| Crystal | System | Method | Remark | Shortest bond from adsorbate Al to surface Co [Å] | Shortest bond from adsorbate Al to surface Al [Å] | Shortest bond from adsorbate C to surface Co [Å] | Shortest bond from adsorbate O to surface Al [Å] | Shortest bond from adsorbate C to surface Al [Å] | Al-C bond length within the adsorbate [Å] |
|---|---|---|---|---|---|---|---|---|---|
| Al(acac)(CH3) adsorbed on Al/Co-terminated CoAl(110) | acac: acetylacetonate | rev-vdW-DF2 | the program warned about an electronic state | 2.43 | 2.71 | 2.06 | 1.89 | 2.50 | 1.96 |